We ran RPBE on titanium aluminide (space group P4/mmm) (L10 structure, in uniaxial strain normal to (100), lateral lattice held) (remark: not checked against measurements; in r2SCAN an instability sets in before the peak) and found that its ideal strength under uniaxial strain (first maximum of the true stress) is 21.3 GPa and its engineering strain at the peak of the tensile stress–strain curve is 27 %.